First-principles data

La3Pd5Si (space group C2/m, #12), palladium-site platinum (Pt_Pd) (12-fold site), 1 in 20
functional: PBEsol
electronic density of states near the Fermi level (within about 0.4 eV): 0.526 states/eV per atom

SrMg3Cu8 (space group P3m1, #156), copper-site zinc (Zn_Cu) (next to 6 Cu, 3 Mg and 3 Sr), 1 in 24
functional: BLYP
electronic density of states near the Fermi level (within about 0.4 eV): 0.375 states/eV per atom

La2AuCu4Si3 (space group C222, #21), silicon-site antimony (Sb_Si) (4-fold site), 1 in 9
functional: r2SCAN
electronic density of states near the Fermi level (within about 0.4 eV): 0.399 states/eV per atom

FeCoNiAl (space group F-43m, #216)
functional: PBEsol
electronic density of states near the Fermi level (within about 0.4 eV): 0.962 states/eV per atom
spin polarization near the Fermi level: -58.04 %
largest local magnetic moment (spin contribution): 2.724 Bohr magnetons

CaAu10Ag2 (space group P-1, #2), neutral silver self-interstitial (Ag_i), 26-atom cell
functional: r2SCAN
electronic density of states near the Fermi level (within about 0.4 eV): 0.264 states/eV per atom

Y5SiSe5 (space group P-1, #2), neutral selenium self-interstitial (Se_i), 33-atom cell
functional: r2SCAN+rVV10
electronic density of states near the Fermi level (within about 0.4 eV): 0.253 states/eV per atom

Pd14InSb (space group P4/mmm, #123), neutral antisite indium on the palladium sublattice (In_Pd) (site 4 of 5), 32-atom cell
functional: HSE06
electronic density of states near the Fermi level (within about 0.4 eV): 0.571 states/eV per atom

TiTaFeCo (space group F-43m, #216), neutral tantalum vacancy (V_Ta), 32-atom cell
functional: r2SCAN
remark: doubtful
electronic density of states near the Fermi level (within about 0.4 eV): 0.558 states/eV per atom
spin polarization near the Fermi level: 50.95 %
total spin magnetic moment of the cell: 11.66 Bohr magnetons
largest local magnetic moment (spin contribution): 1.416 Bohr magnetons

LaCuZnGa2 (space group I-4m2, #119), neutral copper vacancy (V_Cu), 25-atom cell
functional: r2SCAN
electronic density of states near the Fermi level (within about 0.4 eV): 0.421 states/eV per atom

NbPtSi (space group Pnma, #62)
functional: HSE12s
electronic density of states near the Fermi level (within about 0.4 eV): 0.431 states/eV per atom

ZrSc3N4 (space group Pm-3m, #221)
functional: LAK
electronic density of states near the Fermi level (within about 0.4 eV): 0.148 states/eV per atom

TaIr (space group Pmma, #51)
functional: mBEEF
electronic density of states near the Fermi level (within about 0.4 eV): 0.748 states/eV per atom

NbPtS4 (space group P-3m1, #164)
functional: rVV10
electronic density of states near the Fermi level (within about 0.4 eV): 0.343 states/eV per atom

Mg5Pt3 (space group I4/mcm, #140)
functional: LDA
electronic density of states near the Fermi level (within about 0.4 eV): 0.360 states/eV per atom

PtAu5Zn2 (space group Pm, #6), close pair
functional: r2SCAN+SOC
electronic density of states near the Fermi level (within about 0.4 eV): 0.330 states/eV per atom

Ca2HfIr3 (space group P63/mmc, #194), neutral calcium vacancy (V_Ca), 36-atom cell
functional: r2SCAN
electronic density of states near the Fermi level (within about 0.4 eV): 0.568 states/eV per atom

D019 WCo3
functional: r2SCAN+rVV10
electronic density of states near the Fermi level (within about 0.4 eV): 0.596 states/eV per atom
spin polarization near the Fermi level: -1.57 %
largest local magnetic moment (spin contribution): 0.758 Bohr magnetons

Ca3PdGa3Ge2 (space group P31m, #157)
functional: r2SCAN
electronic density of states near the Fermi level (within about 0.4 eV): 0.306 states/eV per atom

Pd4In3Al (space group R3), neutral N interstitial, 32-atom cell
functional: r2SCAN+rVV10
remark: doubtful
electronic density of states near the Fermi level (within about 0.4 eV): 0.247 states/eV per atom

Sc4Sb2AsTe (space group P2/m, #10), scandium-site titanium (Ti_Sc) (next to 2 As, 3 Sb and 1 Te), 1 in 16
functional: LDA
electronic density of states near the Fermi level (within about 0.4 eV): 0.425 states/eV per atom
spin polarization near the Fermi level: 5.97 %
total spin magnetic moment of the cell: 0.717 Bohr magnetons
largest local magnetic moment (spin contribution): 0.550 Bohr magnetons

Sc3CoAl3Sn2 (space group P31m, #157), neutral interstitial carbon (C_i), 27-atom cell
functional: r2SCAN+rVV10
electronic density of states near the Fermi level (within about 0.4 eV): 0.408 states/eV per atom

NpIr2Si2 (space group Cmme, #67), neutral silicon vacancy (V_Si) (4-fold site), 30-atom cell
functional: MS-B86bl
remark: not the ground state
electronic density of states near the Fermi level (within about 0.4 eV): 0.735 states/eV per atom
spin polarization near the Fermi level: 32.13 %
total spin magnetic moment of the cell: 19.57 Bohr magnetons
largest local magnetic moment (spin contribution): 3.224 Bohr magnetons

titanium disilicide (space group P3212, #153), titanium-site manganese (Mn_Ti), 1 in 9
functional: rev-vdW-DF2
electronic density of states near the Fermi level (within about 0.4 eV): 0.400 states/eV per atom

Sn4AsTe7 (space group P-3m1), S substituting for Te (site 4 of 4), 1 in 21
functional: optB88-vdW
electronic density of states near the Fermi level (within about 0.4 eV): 0.433 states/eV per atom